PBEsol run on zinc-blende ZnS (space group #216), under biaxial strain of -3% in the (001) plane (remark: doubtful) finished: ⟨σ∥⟩ (tension positive) = -3.262 GPa
PBEsol run on GaAlP2 (space group P-4m2), +2% biaxial strain in the (001) plane, other dimensions held (remark: doubtful) finished: ⟨σ∥⟩ (tension positive) = 3.587 GPa
PBEsol run on Ga3NP2 (space group #119), under biaxial strain of +1.5% in the (001) plane (remark: doubtful) finished: ⟨σ∥⟩ (tension positive) = 2.384 GPa
PBEsol run on cubic zinc telluride, under biaxial strain of -1% in the (001) plane (remark: doubtful) finished: ⟨σ∥⟩ (tension positive) = -0.837 GPa
PBE+D3(BJ) run on GaBNAs (space group P-6m2), +1% biaxial strain in the (0001) plane, other dimensions held (remark: doubtful) finished: ⟨σ∥⟩ (tension positive) = 5.108 GPa
PBEsol run on SnGeSSe (space group #160), under biaxial strain of +1.5% in the (0001) plane finished: ⟨σ∥⟩ (tension positive) = 1.302 GPa